Computed values

Task: estimate the DFT-r2SCAN result for HfTi₂TaN₄ (Cmcm).
Answer: calculated density 10.22 g/cm³, decomposition energy ΔEd (compound minus competing phases) 93 meV per atom, atomization energy per atom 7.05 eV/atom and total DOS at the Fermi energy 0.38 per eV per atom

Q: What does r2SCAN+rVV10 give for Co2CrRh3S8 (R-3m)?
A: The calculated density is 5.20 g/cm³, the decomposition energy ΔEd (compound minus competing phases) is 4 meV per atom and the atomization energy per atom is 4.68 eV/atom.

Task: estimate the DFT-r2SCAN result for MgBe₂V₂O₈ (P3̄).
Answer: calculated density 3.15 g/cm³, decomposition energy ΔEd (compound minus competing phases) 13 meV per atom and atomization energy per atom 5.94 eV/atom

Task: estimate the r2SCAN+rVV10 result for Ge₂SiI₆ (R3̄).
Answer: calculated density 4.92 g/cm³, decomposition energy ΔEd (compound minus competing phases) 110 meV per atom and atomization energy per atom 2.62 eV/atom

When ZrO2 (monoclinic, P21/c) is measured, the cohesive energy is 7.562 eV per atom (0 K). When ZrO2 (α, P21/c) is measured, the density is 5.68 g/cm³.
Q: What does DFT-r2SCAN give for rutile-type ZrO₂?
A: The calculated density is 5.30 g/cm³ and the atomization energy per atom is 7.47 eV/atom.

Task: estimate the r2SCAN+rVV10 result for Sc5AsTe5 (C2/m).
Answer: calculated density 5.44 g/cm³, decomposition energy ΔEd (compound minus competing phases) 44 meV per atom, atomization energy per atom 4.78 eV/atom and total DOS at the Fermi energy 0.43 per eV per atom

Q: What does DFT-r2SCAN give for CsZnAl₂As₃ (P4₂/mmc)?
A: The calculated density is 4.48 g/cm³, the decomposition energy ΔEd (compound minus competing phases) is 46 meV per atom and the atomization energy per atom is 3.16 eV/atom.

Q: What does DFT-r2SCAN give for Sc₂IrAl (F4̄3m)?
A: The calculated density is 7.61 g/cm³, the decomposition energy ΔEd (compound minus competing phases) is 94 meV per atom and the atomization energy per atom is 5.48 eV/atom.

Q: What does DFT-r2SCAN give for RuOsGa₂Al₂ (P4mm)?
A: The calculated density is 9.66 g/cm³, the decomposition energy ΔEd (compound minus competing phases) is 53 meV per atom, the atomization energy per atom is 5.03 eV/atom and the total DOS at the Fermi energy is 0.02 per eV per atom.

Task: estimate the rev-vdW-DF2 result for Ti₃Nb₃W₂O₁₆ (P1̄).
Answer: calculated density 6.42 g/cm³ and total DOS at the Fermi energy 0.60 per eV per atom

Task: estimate the DFT-r2SCAN result for GaSCl (P2₁3).
Answer: calculated density 2.98 g/cm³, decomposition energy ΔEd (compound minus competing phases) 36 meV per atom and atomization energy per atom 3.40 eV/atom

Q: What does DFT-HSE06 give for ZnGe3As2 (I-4m2)?
A: The calculated density is 5.24 g/cm³ and the decomposition energy ΔEd (compound minus competing phases) is 28 meV per atom.

Task: estimate the DFT-r2SCAN result for Ta₂MoCN₂ (Amm2).
Answer: calculated density 12.94 g/cm³, decomposition energy ΔEd (compound minus competing phases) 28 meV per atom, atomization energy per atom 7.39 eV/atom and total DOS at the Fermi energy 0.11 per eV per atom

Q: What does DFT-r2SCAN give for Si₄ON₄ (Pmc2₁)?
A: The calculated density is 2.76 g/cm³, the decomposition energy ΔEd (compound minus competing phases) is 71 meV per atom and the atomization energy per atom is 5.96 eV/atom.

Q: What does r2SCAN+D4 give for GeSiAs (R3̄m)?
A: The calculated density is 4.28 g/cm³ and the decomposition energy ΔEd (compound minus competing phases) is 64 meV per atom.

Q: What does r2SCAN+U give for Ba₂NiUO₆ (Fm3̄m)?
A: The calculated density is 7.61 g/cm³ and the decomposition energy ΔEd (compound minus competing phases) is -11 meV per atom.

Task: estimate the DFT-r2SCAN result for Fe₇Ge (Im3̄m).
Answer: calculated density 8.09 g/cm³, decomposition energy ΔEd (compound minus competing phases) -6 meV per atom and total DOS at the Fermi energy 0.44 per eV per atom

Task: estimate the DFT-r2SCAN result for ZrNH (P2₁/m).
Answer: calculated density 4.82 g/cm³, decomposition energy ΔEd (compound minus competing phases) 111 meV per atom and atomization energy per atom 5.48 eV/atom

Task: estimate the rev-vdW-DF2 result for SiSF₈ (R3m).
Answer: calculated density 1.96 g/cm³ and decomposition energy ΔEd (compound minus competing phases) 53 meV per atom

Q: What does DFT-r2SCAN give for Ca₂Pd₆Al (Fm3̄m)?
A: The calculated density is 7.70 g/cm³, the decomposition energy ΔEd (compound minus competing phases) is 46 meV per atom, the atomization energy per atom is 4.30 eV/atom and the total DOS at the Fermi energy is 0.21 per eV per atom.

Q: What does r2SCAN+rVV10 give for Sr₅AuBi₃ (P6₃/mcm)?
A: The calculated density is 6.74 g/cm³, the decomposition energy ΔEd (compound minus competing phases) is -39 meV per atom, the atomization energy per atom is 3.43 eV/atom and the total DOS at the Fermi energy is 0.04 per eV per atom.

Q: What does DFT-HSE06 give for Ra₄ZrTi₂SnO₁₂ (R3̄m)?
A: The calculated density is 8.38 g/cm³ and the decomposition energy ΔEd (compound minus competing phases) is 25 meV per atom.

Task: estimate the r2SCAN+U+rVV10 result for V₃(O₂)F₁₃ (C2).
Answer: calculated density 2.68 g/cm³

Task: estimate the DFT-r2SCAN result for Ti2MoC2 (C2/m).
Answer: calculated density 6.06 g/cm³, decomposition energy ΔEd (compound minus competing phases) 126 meV per atom, atomization energy per atom 6.70 eV/atom and total DOS at the Fermi energy 0.51 per eV per atom

Task: estimate the DFT-r2SCAN result for Li₁₆Cu₃₂GaGe₃Si₁₂ (Im3̄m).
Answer: calculated density 6.10 g/cm³, decomposition energy ΔEd (compound minus competing phases) 27 meV per atom, atomization energy per atom 3.65 eV/atom and total DOS at the Fermi energy 0.24 per eV per atom

Experiment gives LiTiO2 (Fm-3m) a density of 3.8 g/cm³ (powder, cubic, disordered Li and Ti).
Task: estimate the DFT-r2SCAN result for LiTiO₂ (I4₁/amd).
Answer: calculated density 4.16 g/cm³, decomposition energy ΔEd (compound minus competing phases) -18 meV per atom and total DOS at the Fermi energy 0.26 per eV per atom

Task: estimate the DFT-r2SCAN result for MgCu₂Ga (P6₃/mmc).
Answer: calculated density 6.26 g/cm³, decomposition energy ΔEd (compound minus competing phases) 29 meV per atom, atomization energy per atom 3.27 eV/atom and total DOS at the Fermi energy 0.24 per eV per atom

Q: What does DFT-r2SCAN give for Ni₃CoO₇ (P1̄)?
A: The calculated density is 5.97 g/cm³, the atomization energy per atom is 4.49 eV/atom and the total DOS at the Fermi energy is 0.32 per eV per atom.

Q: What does DFT-r2SCAN give for InGaAl₅Sb₅As₂ (P1)?
A: The calculated density is 4.57 g/cm³, the decomposition energy ΔEd (compound minus competing phases) is 33 meV per atom and the atomization energy per atom is 3.31 eV/atom.

Q: What does DFT-r2SCAN give for LiYBi2 (P4/nmm)?
A: The calculated density is 8.08 g/cm³, the decomposition energy ΔEd (compound minus competing phases) is 49 meV per atom, the atomization energy per atom is 3.30 eV/atom and the total DOS at the Fermi energy is 0.31 per eV per atom.

Measurements on YPO4 (I41/amd) find a density of 4.307 g/cm³ (xenotime (zircon type), 299 K, X-ray density, X-ray diffraction).
Q: What does r2SCAN+rVV10 give for zircon-type YPO₄?
A: The calculated density is 4.29 g/cm³, the decomposition energy ΔEd (compound minus competing phases) is -211 meV per atom and the atomization energy per atom is 6.57 eV/atom.

Q: What does DFT-r2SCAN give for full-Heusler Ru₂MnGe?
A: The calculated density is 10.29 g/cm³, the decomposition energy ΔEd (compound minus competing phases) is -156 meV per atom, the atomization energy per atom is 5.28 eV/atom and the total DOS at the Fermi energy is 0.52 per eV per atom.